Computed values

When MnGeO4 (space group No. 62) is calculated with r2SCAN+rVV10, the shear modulus is 103 GPa and the Young's modulus is 267 GPa.

We ran r²SCAN on Bi6As10O23 (space group No. 1) and found that its shear modulus is 17 GPa and its Young's modulus is 42 GPa.

When the scandium hafnium oxide ScHf3O6 (space group No. 35) is calculated with r²SCAN, the shear modulus is 132 GPa and the Young's modulus is 337 GPa.

When Sc2SbAs (space group No. 129) is calculated with r²SCAN, the shear modulus is 48 GPa and the Young's modulus is 120 GPa.